Computed values

[PBEsol] Ca4AsSbO (space group I4mm, No. 107): cell volume per atom = 23.6 A^3/atom
[PBEsol] CaSrZr2O6 (space group Amm2): cell volume per atom = 14.1 A^3/atom
[PBE] SnCSi6 (space group R3m), +0.5% biaxial strain in the (0001) plane: lattice parameter along the a axis = 7.559 Å, unit-cell edge length c = 9.317 Å, density ρ = 3.233 g/cm³, average nearest-neighbour interatomic distance = 2.182 Å, shortest C–neighbor distance in the first coordination shell = 2.031 Å, maximum first-shell C–neighbour separation r_max = 2.031 Å
[LDA] ZrTa2Mo (space group P2/m, No. 10), under an applied pressure of 10 GPa: cell volume per atom = 16.7 A^3/atom